Computed values

According to r²SCAN (our DFT code, on a learned potential's structure, coarse mesh), a (10-11) grain boundary in Ru with O in hole 1 and O in hole 2 has a mean segregation energy ΔE<sub>seg</sub> per point defect of -1.85 eV and a γ<sub>GB</sub> of -3.89 J m-2.
At the r²SCAN (our DFT code, on a learned potential's structure, grain ang: 15, mesh ang: 32) level, the Mo Σ3(111) grain boundary with O substituted at the loose site (2× supercell) shows a mean segregation energy ΔE<sub>seg</sub> per point defect of -0.0900 eV and a γ<sub>GB</sub> of 2.00 J m-2.
According to r²SCAN (VASP, on a learned potential's structure, cutoff ev: 450, mesh ang: 32), a Σ9(221) boundary in copper with oxygen segregated to interstitial site 1 has a mean segregation energy ΔE<sub>seg</sub> per point defect of -0.93 eV.